Simulation summary

r2SCANh predicts that CaCN2 (space group R-3m) has a net spin moment of 0.0 μ_B/atom.
r2SCAN+U predicts that Cr3Ta8O24 (space group P2/m) (remark: the magnetic order is undecided) has a net spin moment of 0.1 μ_B/atom.
HSE06+D3 predicts that orthorhombic HfSnTe4 (space group Cmc21, No. 36) has a net spin moment of 0.0 μ_B/atom.
PBE0 gives La3YO6 (space group R-3) a net spin moment of 0.0 μ_B/atom.
DFT-HSE06 predicts that rhombohedral Y2Cu2Se (space group R-3m, No. 166) has a net spin moment of 0.0 μ_B/atom.
DFT-r2SCAN gives Li2Cu3 (space group I4/mmm) a net spin moment of 0.0 μ_B/atom.
DFT-r2SCAN predicts that trigonal Ra5Ta4O15 (space group P-3m1, No. 164) has a net spin moment of 0.0 μ_B/atom.
HSE06+D3 predicts that Sb4Se3 (space group Pnma) has a net spin moment of 0.0 μ_B/atom.
r2SCAN+U predicts that rhombohedral Ca4CoO6 (space group R-3c, No. 167) has a net spin moment of 0.0 μ_B/atom.
r2SCAN+rVV10 gives monoclinic PdTi2Se4 (space group C2/m, No. 12) a net spin moment of 0.0 μ_B/atom.
DFT-HSE06 gives orthorhombic Tm5Pt2Te2 (space group Cmcm, No. 63) (remark: 4f moments left out) a net spin moment of 0.0 μ_B/atom.
DFT-r2SCAN predicts that cubic Li2MgSi (space group P-43m, No. 215) has a net spin moment of 0.0 μ_B/atom.
r2SCAN+U gives ilmenite-type MgGeO3 (space group R-3, No. 148) a net spin moment of 0.0 μ_B/atom.
DFT-r2SCAN gives monoclinic Tb3CuGa3 (space group C2/m, No. 12) (remark: 4f moments left out) a net spin moment of 0.0 μ_B/atom.
r2SCAN+rVV10 predicts that tetragonal Ag2CdSiSe4 (space group I-42m, No. 121) has a net spin moment of 0.0 μ_B/atom.
DFT-r2SCAN gives orthorhombic BaCd4Ge2 (space group Cmmm, No. 65) a net spin moment of 0.0 μ_B/atom.
r2SCAN+rVV10 gives Sr(SH)Br (space group P63mc) a net spin moment of 0.0 μ_B/atom.
DFT-r2SCAN gives MnRuP (space group Pnma) a net spin moment of 0.0 μ_B/atom.
r2SCAN+rVV10 gives Ti2Bi (space group I4/mmm) a net spin moment of 0.3 μ_B/atom.
DFT-r2SCAN predicts that Y3GaS6 (space group Cmc21) has a net spin moment of 0.0 μ_B/atom.
DFT-HSE06 gives cubic Ba3Nb4O12 (space group Im-3m, No. 229) a net spin moment of 0.0 μ_B/atom.
DFT-r2SCAN gives Fe(SCN)2 (space group C2/m) a net spin moment of 0.0 μ_B/atom.
r2SCAN+rVV10 predicts that tetragonal La4Pt2Bi (space group I-42d, No. 122) has a net spin moment of 0.0 μ_B/atom.
r2SCAN+rVV10 gives orthorhombic AgAlSeS (space group I212121, No. 24) a net spin moment of 0.0 μ_B/atom.